{"formula": "amorphous InGaZnO4 with a low mass density of 5.53 g cm⁻³", "case": "In atom (neighbours O at 2.03, 2.09, 2.17, 2.18 and 2.21 Å; nearest metal In at 3.12 Å; 2.29 Å from the defect) at an O vacancy (charge +1; the missing O was bonded to 3 In; nearest metals In at 2.1 Å, In at 2.3 Å, In at 2.4 Å, Ga at 3.6 Å and Zn at 3.7 Å)", "xc": "LAK on r2SCAN geometries", "remark": "not checked against measurements; a learned potential made the glass; the isotropic part lacks core polarization; this form is never the stable one in HSE06", "¹¹⁵In hyperfine tensor average (Axx + Ayy + Azz)/3 [MHz]": 109, "A_min(¹¹⁵In) (hyperfine principal value of smallest magnitude) [MHz]": 105, "¹¹⁵In A-tensor principal value (middle by absolute value) [MHz]": 107, "principal value of A(¹¹⁵In) with the largest magnitude [MHz]": 114}